* La2TiBiO6 (space group R3, no. 146), under 4 GPa: PBE+U maximum spin magnetic moment on a single atom 0.401 μ_B
* Sn4SSe4Te3 (space group Pm, no. 6): rVV10 average Sn-site bond length (6 nearest neighbors) 3.066 Å
* Ga2SiTe (space group P3m1, no. 156): PBE+D3(BJ) volume per atom 25.8 Å³/atom
* VC (space group Fm-3m), on the lattice of NbC: optB86b-vdW (remark: without LO-TO splitting) highest phonon wavenumber at q = 0 (without LO–TO splitting) 294 1/cm